{"formula": "Si(100)(2×1)-Cl, one Cl atop each dimer atom", "case": "etch step (*Ge)2SiCl2 + HCl(g) → (*Ge)SiCl3 + *GeH (HCl breaking the Si-Ge back bond; once the site has reacted with 1 Cl2; Ge in place of three of the site's Si neighbours), 1.18 nm² cell", "xc": "ωB97M-V//r2SCAN+rVV10", "remark": "not checked against measurements; includes the strain of a crowded layer", "adsorption energy before reaction (negative if bound) [eV]": -0.17, "reaction energy ΔE_r from the isolated reactants to the product [eV]": -0.17, "ΔE (separated reactants → product, best site) [eV]": -1.00}
{"formula": "hydroxylated α-cristobalite SiO2(101) with 4.9 single silanols per nm²", "case": "reaction O-H* + MoCl5 → O-MoCl4* + HCl (first ligand exchange), 1.63 nm² cell", "xc": "HSE06-D3(BJ)//r2SCAN+rVV10 with a ωB97M-V cluster correction", "remark": "not checked against measurements", "adsorption energy before reaction (negative if bound) [eV]": -1.06, "overall reaction energy, from separated reactants to separated products [eV]": -0.84, "pre-desorption reaction energy, from separated reactants to adsorbed products [eV]": -1.11, "desorption energy of the gaseous product [eV]": 0.28}